Computed values

PbCdSeTe (R3m), on the lattice of PbZnSeTe
functional: rVV10
C11: 43.68 GPa
C12: 25.02 GPa
C13: 24.89 GPa
C33: 53.60 GPa
C44: 0.23 GPa

HgSiCS (P3m1)
functional: GGA-PBEsol
remark: doubtful: the cell is unstable against strain in DFT
C11: 199.2 GPa
C12: 66.69 GPa
C13: 66.32 GPa
C33: 330.5 GPa
C44: -16.46 GPa